Compound & Space group & System & Method & Remark & Result \\
\hline
C22H12N2O2S & P-1 & - & rVV10 & doubtful & electron effective mass 5.32 m₀ \\
CrHg3 & I4/mmm & - & HSE & not the ground state & net spin moment 0.00 μ_B/atom \\
B20 CoSi & P2_13 & +1% axial strain in the [111] direction & GGA-PBEsol & - & calculated band-gap energy 0.00 eV \\
Ca2LuPd7P3 & I-4m2 & - & MACE-MPA-0 (machine-learned potential) & - & mean atomic volume 17.8 Å³ per atom \\